compound & symmetry & functional & atomic volume [Å³/atom] \\
\hline
Ta$_{5}$Bi & Cmmm & DFT-PBEsol & 18.6 \\
Cs$_{2}$AuCl & P4/mmm & BEEF-vdW & 42.1 \\
ordered Sr$_{0.5}$Ca$_{0.5}$Cl & R$\bar{3}$m & DFT (LDA) & 33.4 \\
HfTiSi4 & C2/m & PET-OMAD-S (machine-learned potential) & 14.9 \\